At the B3LYP-D4/C-PCM level, the second transition state in the aqueous cleavage of the In-N bond of In(NH2)2(NH3)-NHIn(NH2)2(NH3) (a cluster model of InN) by HF2⁻ (3 further explicit waters, etchant at 1 mol/L, a path on which the metal first binds the new group; at this point: In-N breaks) shows an indium–nitrogen separation along the bond to the leaving group of 3.038 Å and a magnitude of the unstable-mode frequency of 122 cm^-1.